Simulation summary

zinc-blende beryllium oxide
functional: HSE06@PBE
calculated minimum vertical band gap: 9.458 eV
observed: BeO (P63mc): band gap = 10.5 eV

TaTiMn4B2 [Amm2, no. 38]
functional: r²SCAN
remark: doubtful
DOS within ~0.2 eV of EF: 0.588 states/eV per atom
spin polarization near EF: 11.30 %
maximum spin magnetic moment on a single atom: 2.558 μB

Ni5Al3 [P3m1, no. 156]
functional: HISS
remark: doubtful: the cell isn't fully relaxed
magnetization M: 0.3 μB per atom

Cs2H2SSe [P-1, no. 2], P-1-type order, 0% pairs of dissimilar atoms
functional: HSE
remark: doubtful: it includes the strain energy of another functional's geometry
total-energy difference E − E(ordered P1): -2.453 meV atom⁻¹

SnHfReS6 [P3m1, no. 156]
functional: LDA
magnetization M: 0.1 μB per atom

K4RuO4 [C2/m, no. 12]
functional: GGA-PBEsol
maximum spin magnetic moment on a single atom: 1.239 μB

CsBrI6 [R-3m, no. 166]
functional: GGA-PBEsol
volume: 46 Å³ per atom

molybdenum(III) oxide [R-3c, no. 167]
functional: PBEsol+DMFT
largest local d moment surviving at long times in the paramagnet: 0.023 μB
largest instantaneous d-electron local moment: 1.628 μB
m*/m_band: 1.138

Y2TiLi6 [P6/mmm, no. 191]
functional: GGA-PBEsol
spin polarization near EF: 5.89 %

C10H8BrP3O2 [P21/m]
functional: LDA
remark: doubtful: it includes the strain energy of another functional's geometry
formation energy from the elements: -0.1 eV per atom

Sc2AsTe [P63/mmc, no. 194]
functional: GGA-PBEsol
bulk modulus K: 82 GPa

Ir3Co4 [Immm, no. 71], pressure: 9 GPa
functional: LDA (VWN)
DOS within ~0.2 eV of EF: 1.358 states/eV per atom
spin polarization near EF: 1.07 %
maximum spin magnetic moment on a single atom: 0.781 μB